Simulation summary

- SbBrO2F6 in P2/c: HSE theoretical least direct gap 3.78 eV, theoretical band gap with spin-orbit coupling 3.75 eV, theoretical least direct gap with spin-orbit coupling 3.78 eV
- calcium scandium aluminum oxide (Ca2ScAlO) in P4/mmm: r²SCAN interband ε2 (3 eV) 6.6, interband ε2 (5 eV) 4.4